crystal  case  functional  remark  O K-edge absorption onset at a cross section of 0.25 Mb [eV]  centroid energy of the O K-edge absorption spectrum between 528 and 548 eV [eV]  E_peak (O K-edge XAS, peak 1 of 3) [eV]  E_peak (O K-edge XAS, 2nd of 3 peaks) [eV]  E_peak (O K-edge absorption, peak 3 of 3) [eV]
a-InGaZnO (In:Ga:Zn = 2:3:1)  O atom (neighbours Ga at 1.84 Å (which has 4 O), Ga at 1.91 Å (5 O), In at 2.22 Å (5 O); 2.49 Å from the defect) at an O vacancy (charge 0; the missing O was bonded to 1 In and 2 Ga; nearest metals Ga at 1.5 Å, In at 1.9 Å, Ga at 2.4 Å, Ga at 3.3 Å and Ga at 3.7 Å), broadened by 1 eV, energy scale aligned to the experimental peak of ZnO  LAK with a full core hole on r²SCAN geometries  such values missed their lab check; a learned potential made the glass  531.94  538.48  533.5  535.9  539.3